1. Ca2W3O8 (#8): Boltzmann equation in r2SCAN+U proportion of κ_lat due to intermode phonon tunnelling at 300 K (Boltzmann transport, r²SCAN+U) 1.89 %, ratio of maximum to minimum directional lattice thermal conductivity at 300 K from the Boltzmann transport equation with r2SCAN+U 1.86, lattice thermal conductivity along the least conductive direction at 300 K (BTE, r2SCAN+U) 7.25 W/(m K), mean phonon Γ/ω (r2SCAN+U, 300 K) 1.1 %, average κ_lat (r2SCAN+U, 300 K) 10.63 W/(m K)
2. SrCu2O3 (Cmmm): Boltzmann equation in r2SCAN+U proportion of κ_lat due to intermode phonon tunnelling at 300 K (Boltzmann transport, r²SCAN+U) 3.54 %, mean relative phonon linewidth at 300 K (BTE, r2SCAN+U) 2.25 %
3. Cu2Ti3O8 (#12): Boltzmann equation in r2SCAN+U proportion of κ_lat due to intermode phonon tunnelling at 300 K (Boltzmann transport, r²SCAN+U) 18.47 %, mean phonon Γ/ω (r2SCAN+U, 300 K) 5.3 %
4. VO (Cmcm): Boltzmann equation in r2SCAN+U proportion of κ_lat due to intermode phonon tunnelling at 300 K (Boltzmann transport, r²SCAN+U) 0.85 %, mean relative phonon linewidth at 300 K (BTE, r2SCAN+U) 0.63 %
5. AgCuO2 (P63/mmc): Boltzmann equation in r2SCAN+U proportion of κ_lat due to intermode phonon tunnelling at 300 K (Boltzmann transport, r²SCAN+U) 0.72 %, mean relative phonon linewidth at 300 K (BTE, r2SCAN+U) 0.82 %
6. SmBiV2W2O12 (#7): Boltzmann equation in r2SCAN+U proportion of κ_lat due to intermode phonon tunnelling at 300 K (Boltzmann transport, r²SCAN+U) 15.30 %, mean phonon Γ/ω (r2SCAN+U, 300 K) 2.1 %
7. YCuO2 (#194): Boltzmann equation in r2SCAN+U proportion of κ_lat due to intermode phonon tunnelling at 300 K (Boltzmann transport, r²SCAN+U) 2.78 %, ratio of maximum to minimum directional lattice thermal conductivity at 300 K from the Boltzmann transport equation with r2SCAN+U 1.60, lattice thermal conductivity along the least conductive direction at 300 K (BTE, r2SCAN+U) 17.48 W/(m K), mean relative phonon linewidth at 300 K (BTE, r2SCAN+U) 1.56 %, average κ_lat (r2SCAN+U, 300 K) 21.0 W/(m K)
8. Na4NiRuO6 (#5): Boltzmann equation in r2SCAN+U proportion of κ_lat due to intermode phonon tunnelling at 300 K (Boltzmann transport, r²SCAN+U) 11.95 %, mean relative phonon linewidth at 300 K (BTE, r2SCAN+U) 2.74 %
9. Fe3Ge2O8 (#14): Boltzmann equation in r2SCAN+U proportion of κ_lat due to intermode phonon tunnelling at 300 K (Boltzmann transport, r²SCAN+U) 9.24 %, mean phonon Γ/ω (r2SCAN+U, 300 K) 1.6 %
10. Nd3Ni2TaO9 (#14): Boltzmann equation in r2SCAN+U proportion of κ_lat due to intermode phonon tunnelling at 300 K (Boltzmann transport, r²SCAN+U) 20.81 %, mean phonon Γ/ω (r2SCAN+U, 300 K) 2.6 %
11. PbBiMnO4 (#114): Boltzmann equation in r2SCAN+U proportion of κ_lat due to intermode phonon tunnelling at 300 K (Boltzmann transport, r²SCAN+U) 42.10 %, mean relative phonon linewidth at 300 K (BTE, r2SCAN+U) 5.07 %
12. Mg4VO5 (#12): Boltzmann equation in r2SCAN+U proportion of κ_lat due to intermode phonon tunnelling at 300 K (Boltzmann transport, r²SCAN+U) 1.82 %, mean relative phonon linewidth at 300 K (BTE, r2SCAN+U) 0.68 %